Task: estimate the B2GP-PLYP-D3(BJ)//ωB97X-D3(BJ) result for the gas-phase electron–GeFI collision process yielding the GeF⁺ fragment ion, a neutral I atom and 2 free electrons (remark: not checked against measurements).
Answer: thermodynamic threshold energy at 0 K 10.37 eV

Q: What does LAK on r2SCAN geometries give for an In atom (bonded to 4 O; to 5 O without the defect; 2.28 Å from the defect) at an O vacancy (charge +2; the missing O was bonded to 2 In and 2 Zn; nearest metals Zn at 1.9 Å, Zn at 2.3 Å, In at 2.3 Å, In at 3.0 Å and Zn at 3.3 Å) in InGaZnO₄ in a low-density amorphous state at 4.75 g/cm³ (remark: such values missed their lab check, which had only other elements; a learned potential made the glass; the structure isn't a minimum in HSE06; includes a lasting rearrangement of the glass)?
A: The nuclear quadrupole interaction constant C_Q(¹¹⁵In) is -178 MHz.

Task: estimate the PBEsol result for disorder due to antisite defects in copper dialuminide (CuAl₂) in I4/mcm (long-range order parameter S = 0.89, with 1 fully ordered and 0 fully disordered).
Answer: rms displacement u_rms of atoms from their lattice sites 0.08 angstrom and largest principal strain against the perfect crystal at equal volume (in any cell, uncertain by up to 2 points) 0.9 %

Task: estimate the PBEsol result for interstitial Fe (Feᵢ) in α-gallium(III) nitride (in the lowest-energy configuration along its migration path) (remark: the supercell may bias an open shell's anisotropy; not checked against measurements).
Answer: lowest principal value of the elastic dipole tensor for q = +2, EF = E_VBM (positive = expansive) 15.5 eV, intermediate principal value of the elastic dipole tensor (positive = expansive) for charge state +2, Fermi level at the VBM 18.3 eV and P_max(q = +2, EF = E_VBM), largest eigenvalue of the elastic dipole tensor (positive = expansion) 18.3 eV

Task: estimate the HSE06 ΔSCF on r2SCAN geometries result for a vacancy of C next to interstitial H in 4H-SiC in P63mc (4H polytype, charge +1, on the C site with 4 Si at 1.89 Å, atom: C with 4 Si at 1.88 to 1.91 Å, 3.0 Å from the defect) (remark: such values missed their lab check).
Answer: C 1s BE shift referenced to the same crystallographic site in the pristine host 0.71 eV and C 1s XPS chemical shift vs. the mean of all carbon sites in the defect-free crystal 0.69 eV

Task: estimate the harmonic transition-state theory on r2SCAN+rVV10//rev-vdW-DF2 result for SiH transfer from adsorbed cyclo[CH(SiH)CHCHCHCH] to the Si-terminated C49-TiSi₂(021) surface (axes a < c < b) to leave adsorbed Cp (remark: the same calculation in rev-vdW-DF2 missed its lab check on barriers).
Answer: log10 kf(200 °C) in s⁻¹ 7.0, log10 kf(300 °C) in s⁻¹ 8.3, log10 kf(400 °C) in s⁻¹ 9.2 and log10 kb (s⁻¹ per site, unit coverages) at 300 °C 8.0

Task: estimate the PBEsol ΔSCF on r2SCAN+rVV10 geometries result for an Al atom (bonded to 3 C, and to O of the surface) of intact adsorbed AlEt3 on Si(100)(2×1) with 0.5 ML OH and 0.5 ML H paired on each dimer, with OH confined to one side of the row (surface coverage 0.85 nm⁻²) (remark: its lab check passed, but had no case like this; its calibration, in a metal, may not carry over).
Answer: Al 2p3/2 XPS peak position on a binding-energy scale zeroed at the adsorbate-free surface's vacuum level and calibrated with one measured line 76.43 eV

Task: estimate the HSE06 result for interstitial Ca in zinc-blende SiGe in F-43m (an ordered alloy, in the lowest form on its migration path) (remark: not checked against measurements).
Answer: Ω_rel for q = +2 with EF at the valence-band maximum 26.8 Å^3 and defect relaxation volume in charge state +2 at EF = E_CBM 21.2 Å^3